Computed values

At the LDA level, Al4 Ga2 In2 Se5 Te3 (space group #6) (remark: doubtful: it includes the strain energy of another functional's geometry) shows a formation energy of -0.46 eV per atom. According to r2SCAN, C1 N1 Ta1 W1 (space group #25) has a formation energy of -0.75 eV per atom. At the PBE level, Si6 Ti6 V1 W3 (space group #149) shows a formation energy of -0.62 eV per atom. According to MACE-MPA-0 (machine-learned potential), As1 Li2 O12 Sb1 Sr6 (space group #148) has a formation energy of -2.51 eV per atom. According to r2SCAN+rVV10, Mo3Co3Ge2Si2 (space group Pm) has a formation energy of -0.10 eV per atom. At the PBE level, Mo2 N6 W1 Zr3 (space group #146) (remark: doubtful: it includes the strain energy of another functional's geometry) shows a formation energy of -1.07 eV per atom. At the PBEsol level, Ge10 Pb1 Si1 (space group #1) shows a formation energy of 0.16 eV per atom. At the LAK level, Co1 Nb3 S6 (space group #182) (remark: doubtful: it includes the strain energy of another functional's geometry) shows a formation energy of -1.10 eV per atom.